First-principles data

[HISS+SOC] NbNi(110) surface (P4/mmm), 3.8 Å film: calculated energy gap = 0.00 eV